DFT results

Formula	Space group	System	Method	Calculated VBM–CBM gap [eV]
Ge3Si3N8	R3	+1.5% uniaxial strain along [0001], other dimensions held	PBE0@PBE	4.83
tetragonal MgZnS2	P4/mmm	constrained to the MgZnSe2 lattice	r2SCAN meta-GGA	0.17
trigonal InGaAl2Sb4	P3m1	-	DFT (PBEsol)	0.00
tetragonal AsF4I	P4/nmm	constrained to the PF4I lattice	DFT-LDA	0.16
Li2TaNbO6	R-3	+3.6% biaxial strain in the (0001) plane	GW (G0W0@PBE)	3.85
cubic Li6CaCl8	Fm-3m	-	DFT (PBE)	6.23
trigonal MoCrS2Se2	P3m1	+2.4% (0001) biaxial strain	rev-vdW-DF2	0.00
hexagonal MgSc7	P-6m2	+2.4% (0001) biaxial strain, out-of-plane dimension fixed	DFT-LDA	0.00